DFT results

zinc-blende BP (space group F-43m), interstitial Cl, charge +1 by r2SCAN → d(Cl–P) for the 2nd closest P atom 2.39 Å, k$_{stretch}$(Cl–P) for the 2nd closest P atom to Cl 6.5 eV/Å²